DFT results

| Formula | Space group | System | Functional | Energy difference ΔE with respect to the unstrained lattice [meV/atom] | Direction-averaged in-plane stress σ_ip (positive for tension) [GPa] |
|---|---|---|---|---|---|
| monoclinic ZnSiPSb | Cc, #9 | -1.5% biaxial strain in the (001) plane | r2SCAN | 3.789 | -1.817 |